We ran r2SCAN on the point defect Nb_Zr in CuNiSi2Zr in I-4m2, tetragonal (substitution level 1/5) and found that its lattice parameter a is 3.709 Å, its length of lattice vector c is 9.952 Å, its mean dopant–neighbour distance over the 16 closest atoms is 2.976 Å and its per-atom volume change ΔV/V0 is -1.248 %.
We ran HSE06 on Br4CsGa in Pnma, orthorhombic and found that its E_f is -1.45 eV per atom.
We ran PBEsol+DMFT on ordered FeGa0.2Al0.8 in P4/mmm, tetragonal and found that its largest persistent d-electron local moment in the paramagnet is 0.622 μ_B, its largest instantaneous d-electron local moment is 1.756 μ_B and its mass enhancement factor is 1.748.
We ran HSE06 on the point defect In_Zn in Ge4Ni3Y2Zn in P-4m2, tetragonal (substitution level 1/4) and found that its substitutional energy is 0.60 eV.
We ran PBEsol on Ti6ZnTe2 in P-62m and found that its lowest optical-branch frequency at the BZ center (negative for an imaginary mode) is 91.45 cm-1.
We ran HSE06+D3(BJ) on S4SnTe in Pmn2_1, orthorhombic and found that its calculated widest band gap in the vicinity of the Fermi level is 1.180 eV and its calculated HOMO-LUMO gap is 1.180 eV.
We ran HSE06 on the neutral point defect Ga_i in AlAs6Ga2In3 in Pm, monoclinic (supercell size: 24 atoms, reference: pure elements) (remark: doubtful: it includes the strain energy of another functional's geometry) and found that its E_form is 2.84 eV.
When a (010)-oriented Hf3InTi2 surface in Cmmm, orthorhombic (13.2 Å slab) is calculated with SOGGA (remark: doubtful: it includes the strain energy of another functional's geometry), the surface formation energy is 2.24 J/m2.